First-principles data

Ba3In2NpO9 (P-3m1) / r2SCAN / electron effective mass: 25.00 m0
RhPSe (No. 29) / r2SCAN / electron effective mass: 0.45 m0
Ca3Si2P4 (No. 14) / r2SCAN / electron effective mass: 0.56 m0
C5H7N3OS2 (No. 2) / r2SCAN+rVV10 / electron effective mass: 3.40 m0
Mg2TcO4 (No. 44) / r2SCAN / electron effective mass: 4.50 m0
C20H20Cu5N6O14 (No. 2) / r2SCAN+rVV10 / electron effective mass: 33.00 m0
monoclinic Na2Co2TeO6 / r2SCAN+U / electron effective mass: 0.53 m0
Hg2ZnTe3 (No. 9) / r2SCAN+rVV10 / electron effective mass: 0.03 m0
Tl2Pb2NpO6 (No. 12) / r2SCAN / electron effective mass: 1.20 m0
Ba2ZnS3 (No. 62) / r2SCAN+rVV10 / electron effective mass: 0.58 m0
CdPb2O2At2 (No. 12) / r2SCAN+rVV10 / electron effective mass: 0.45 m0
hexagonal Na3P (No. 194) / r2SCAN / electron effective mass: 0.15 m0
Fr2NaLuI6 (No. 225) / r2SCAN+rVV10 / electron effective mass: 1.20 m0
rock-salt RbBr (Fm-3m) / r2SCAN+rVV10 / electron effective mass: 0.38 m0
SrCa(CO3)2 (No. 15) / r2SCAN / electron effective mass: 2.00 m0
Rb3LaDy2Te6 (No. 12) / r2SCAN+rVV10 / electron effective mass: 0.53 m0
Ag2ZrS3 (Cc) / r2SCAN / electron effective mass: 1.30 m0
PbMoCl6 (C2/c) / r2SCAN+U+rVV10 / electron effective mass: 15.00 m0
AgBS2 (P21) / r2SCAN / electron effective mass: 1.80 m0
Mg2SiTe4 (Pnma) / r2SCAN+rVV10 / electron effective mass: 0.46 m0
TlYHgS3 (Cmcm) / r2SCAN+rVV10 / electron effective mass: 0.52 m0
Fr2ZnS2 (Ibam) / r2SCAN+rVV10 / electron effective mass: 0.24 m0
SnF4 (Cmmm) / r2SCAN+rVV10 / electron effective mass: 0.54 m0
NaCaFeAmO6 (No. 216) / r2SCAN+U / electron effective mass: 4.00 m0
AgIn5Te4Se4 (No. 111) / r2SCAN+rVV10 / electron effective mass: 0.12 m0
Sr3Pm2UP6 (No. 12) / r2SCAN+rVV10 / electron effective mass: 7.70 m0
CH3N5 (No. 19) / r2SCAN+rVV10 / electron effective mass: 2.10 m0
KCuHgF6 (No. 149) / r2SCAN / electron effective mass: 15.00 m0
Ba2CuIrO6 (I4/mmm) / r2SCAN / electron effective mass: 1.30 m0
BaUP2S8 (No. 135) / r2SCAN+rVV10 / electron effective mass: 28.00 m0
Ca6MnO8 (No. 225) / r2SCAN+U / electron effective mass: 1.50 m0
Rb2ReI4Br2 (No. 12) / r2SCAN+rVV10 / electron effective mass: 3.20 m0